Simulation summary

Within DFT-r2SCAN, an O atom (bonded to 2 In, 1 Ga and 1 Zn; 3.27 Å from the defect) at an O vacancy holding two H (charge +2; as one H on metal and a hydroxyl; the missing O was bonded to 1 In, 1 Ga and 2 Zn; nearest metals In at 1.8 Å, Zn at 2.0 Å, Zn at 2.2 Å, Ga at 2.4 Å and Zn at 3.6 Å) in amorphous In-Ga-Zn oxide (In:Ga:Zn = 2:1:1) (remark: not checked against measurements; a learned potential made the glass; without the cell's charged background, about 0.2 eV higher per unit of positive charge; with the core hole its sign may differ) is found to have an initial-state O 1s binding-energy shift (relative to its element's mean in the defect-free film) of 0.49 eV and an initial-state O 1s binding-energy shift (relative to the same atom without the defect) of -0.06 eV.
Within HSE06 on r²SCAN+rVV10 geometries, a freestanding (111)-oriented ZrO2 thin film 3 cation layers thick, cut from the ferroelectric orthorhombic Pca2_1 phase (4 adsorbed H2O per face in a 46 Å² cell, negative face given 1 H⁺ taken from the positive face, polar direction c) (remark: not checked against measurements; some molecules are loosely bound and turn easily; sensitive to the arrangement of H; the k-mesh can miss a band edge) is found to have an ionisation energy (polarization's positive face) of 7.01 eV, an ionisation energy (polarization's negative face) of 6.37 eV, an electron affinity (polarization's positive face) of 1.24 eV, an electron affinity (polarization's negative face) of 0.60 eV and a calculated band gap (counting any surface states) of 5.77 eV.
Within RPBE//rev-vdW-DF2, the reaction Ti(N(CH3)2)3(Cp)* + H* → Ti(N(CH3)2)3* + CpH* on N/Ti-terminated TiN(100) (remark: this method puts whole depositions too far uphill) is found to have a reaction energy (each species adsorbed separately) of -0.19 eV.
Within PBEsol ΔSCF on r²SCAN+rVV10 geometries, an N atom (bonded to H and 2 C) of intact adsorbed pyrrole on SiO2 (amorphous, dried, strained and exposed Si, free OH: 1.4/nm²) (surface concentration Γ = 0.69 nm⁻²) (remark: not checked against measurements; one small patch, and a learned potential made the glass; the surface is metastable, as it has a lower form) is found to have a core-level N 1s binding-energy shift (relative to N bonded to H and 2 C in gaseous pyrrole) of 0.95 eV.
An O atom (bonded to 1 In and 2 Ga; 3.08 Å from the defect) at an O vacancy (charge 0; the missing O was bonded to 1 Ga and 2 Zn; nearest metals Ga at 1.5 Å, Zn at 1.7 Å, Zn at 2.8 Å, In at 3.1 Å and Ga at 3.6 Å) in amorphous InGaZnO4 of low density (4.75 g/cm³) was studied in DFT-r2SCAN (remark: such values missed their lab check; a learned potential made the glass; the sign means little, as η is near 1), where its quadrupole coupling C_Q of ¹⁷O equals 3.75 MHz and its field-gradient asymmetry η equals 0.97.
Al(CH3)3Br adsorbed on the Al/Sc termination of Al3Sc(111) was studied in rev-vdW-DF2 (remark: this method missed its lab check; an adsorbate has partly split), where its formation energy (against Al(s), HBr(g), CH4(g) and H2(g)) equals -0.53 eV.
Within HSE06 (relaxed in HSE06), O-site F in amorphous Ga-Zn mixed oxide ([Ga]:[Zn] = 5:1) (on a threefold O site with Ga (1.81, 1.84 Å) and Zn (2.08 Å) neighbors in the defect-free host, Fermi energy at the conduction band edge, with respect to ½F2 and ½O2) (remark: a learned potential made the glass; not checked against measurements; one site in one model) is found to have a formation energy (charge +1) of 0.36 eV and a formation energy (charge -1) of 0.48 eV.
Mg on Al's site next to a vacancy of O in alpha-Al2O3 in R-3c (charge +1) was studied in DFT-r2SCAN (remark: such values missed their lab check), where its initial-state O 1s binding-energy shift from the perfect crystal (one atom 2.1 Å from the defect's centre) equals 0.23 eV, its initial-state O 1s binding-energy shift from the perfect crystal (one atom 2.2 Å from the defect's centre) equals 0.03 eV, its initial-state O 1s binding-energy shift from the perfect crystal (one atom 2.3 Å from the defect's centre, the lower in value of 2 sorts there) equals -0.25 eV, its initial-state O 1s binding-energy shift from the perfect crystal (one atom 2.3 Å from the defect's centre, the higher in value of 2 sorts there) equals -0.18 eV, its initial-state O 1s binding-energy shift from the perfect crystal (one atom 2.7 Å from the defect's centre) equals 0.91 eV and its initial-state O 1s binding-energy shift from the perfect crystal (one atom 2.9 Å from the defect's centre, the 3rd highest in value of 3 sorts there) equals -0.20 eV.
Within B3LYP-D4/C-PCM, the cleavage of the Ge–Si bond by aqueous HF2⁻ in the GeH3-SiH3 cluster model of SiGe (adduct-free direct pathway, 1 M etchant, 3 added explicit waters) (remark: this method missed its lab check; ωB97M-V's barriers for Ge and SiGe are far above those from measured etch rates) is found to have a Gibbs energy rise at 25 °C (between the two points that set ωB97M-V's barrier) of 176.2 kJ/mol.
Within rev-vdW-DF2 on r²SCAN+rVV10 geometries, a single Co adatom on freestanding graphene with one C vacancy, lattice expanded 6% in both in-plane directions (remark: the same calculation in r2SCAN+rVV10 missed its lab check) is found to have a binding energy (at its deepest site, against the free atom, positive if bound) of 8.57 eV, an energy relative to the free atom (at the transition state for passing through) of -7.53 eV, an energy relative to an adatom on the pristine sheet (at its deepest site) of -6.79 eV and an energy relative to an adatom on the pristine sheet (at the transition state for passing through) of -5.76 eV.
orthorhombic Pbcn HfO2 (unstrained) was studied in r²SCAN+rVV10, where its volume per cation site equals 36.43 Å³.
A primary knock-on sulfur atom in tungsten(IV) sulfide (2H polytype, bonded to 3 W, 150-atom cell at 0 K, at r2SCAN+rVV10's lattice, kicked about 3° off the line of one of its bonds, towards that neighbour, 3° from pointing at a bonded neighbour, 47° from the c axis, on a line that passes 0.1 Å from the W atom 2.4 Å ahead, one trajectory after a recoil of 17.2 eV) was studied in r²SCAN molecular dynamics, where its distance of the struck atom from its site (at 445.18 fs) equals 5.30 Å, its distance of the struck atom from its site (at 662.82 fs) equals 5.64 Å and its distance of the struck atom from its site (at 991.93 fs) equals 5.05 Å.
The reaction Mo(PhEt)2 → C16H19Mo* + H* (by C-H scission; Mo(PhEt)2 = bis(ethylbenzene)molybdenum) at a full inhibitor layer of aniline (bound by aniline → C6H6N* + ½ H2; 2.6 per nm²), less one molecule per cell, on pristine Mo(110) (10 Pa gas pressure, 1.54 nm² cell) was studied in transition-state theory on rev-vdW-DF2//r²SCAN+rVV10 (remark: not checked against measurements; a spectator ligand has slipped on or left its metal; with estimated vibrations), where its Arrhenius activation energy of the reaction from the adsorbed state (250 °C) equals 0.04 eV, its log10 of the rate constant of the reaction from the adsorbed state in s⁻¹ (250 °C) equals 12.7 and its log10 of the reverse rate constant in s⁻¹ (250 °C) equals 3.5.
Interstitial H at the I1 stacking fault on (0001) in InN in P63mc (charge +1) was studied in HSE06 on r²SCAN geometries (remark: not checked against measurements), where its segregation energy (on the lowest site in the fault, negative if bound, from the side of the polar fault on which the guest's energy is lower) equals -0.024 eV.
the conversion of the SiH3OC(CH3)(CHC(CH3)(O)) adsorbate to acetylacetonate and SiH3 adspecies at the Si-terminated (111) face of NiSi2 (acac: acetylacetonate) was studied in RPBE//rev-vdW-DF2, where its energy of the transition state relative to the gas-phase reactant equals 0.42 eV.
Within r²SCAN+rVV10, a top Zn atom (originally bonded to 5 F) carrying 2 Me2amd (the surface has 2 F fewer; Me2amd = N,N'-dimethylacetamidinate) on ZnF2(110) surface (simulation cell with a 1.65 nm² cross-section parallel to the surface) (remark: a state may be metastable) is found to have a Bader charge of the Zn atom of 1.39 e, a total Bader charge of the ligands of -0.93 e, an outward displacement of the Zn atom of 0.55 Å, a length of the Zn atom's shortest bond to the surface of 2.04 Å and a number of the Zn atom's remaining bonds to the surface of 3.